Computed values

According to scalar-relativistic r²SCAN, the N + Cl system (two neutral atoms in free space) (lowest electronic state found, positive if the Cl end is positive) has a dipole moment at a separation of 0.8 Å of 0.19 D, a dipole moment at a separation of 0.9 Å of 0.64 D, a dipole moment at a separation of 1 Å of 1.13 D, a dipole moment at a separation of 1.1 Å of 1.52 D, a dipole moment at a separation of 1.2 Å of 1.77 D and a dipole moment at a separation of 1.3 Å of 1.83 D.

At the PBE0-D3(BJ) level, gaseous AlEt3(py) (py: pyridine) shows a permanent dipole moment of 6.55 D, an energy of the highest occupied molecular orbital of -6.06 eV, a calculated HOMO-LUMO separation of 4.00 eV, an E_ZPVE of 747.7 kJ mol⁻¹, a standard molar entropy at 298 K of 553 J/(mol K) and a harmonic wavenumber of the strongest infrared band of 3015 cm^-1.

At the rev-vdW-DF2 level, gaseous C12H26Br2GeN2 (SMILES CC1C(C)[N](C(C)(C)C)[Ge]([Br])([Br])[N]1C(C)(C)C) (from the crystal with space group P21/c, 4 formula units per primitive cell, hypothetical packing copied from the Si analogue, an ordered model of a disordered crystal) shows a permanent dipole moment of 3.24 D, a mean distance between bonded germanium and bromine atoms of 2.350 Å and a mean distance between bonded germanium and nitrogen atoms of 1.818 Å.

At the PBE0-D3(BJ) level, gaseous SnCl3(NHiPr) shows a permanent dipole moment of 3.47 D, an energy of the highest occupied molecular orbital of -7.64 eV, a calculated HOMO-LUMO separation of 5.39 eV, an E_ZPVE of 299.8 kJ mol⁻¹, a standard molar entropy at 298 K of 466 J/(mol K) and a harmonic wavenumber of the strongest infrared band of 392 cm^-1.

According to PBE0-D3(BJ), gaseous SiH2Cl2 has a permanent dipole moment of 1.18 D, an energy of the highest occupied molecular orbital of -9.12 eV, a calculated HOMO-LUMO separation of 8.76 eV, an E_ZPVE of 53.5 kJ mol⁻¹, a standard molar entropy at 298 K of 287 J/(mol K) and a harmonic wavenumber of the strongest infrared band of 864 cm^-1.

According to ωB97X-D3(BJ), gaseous CrO2(HCOO)Cl has a total dipole moment of 1.85 D.

According to ωB97X-D3(BJ), gaseous IrH(CH2CHCH2)(NH2)(CO)2 (remark: a species has a lower, rearranged form) has a total dipole moment of 1.64 D.

According to ωB97M-V without VV10//ωB97X-D3(BJ), gaseous CHI3 (name: triiodomethane) has a permanent dipole moment of 0.57 D.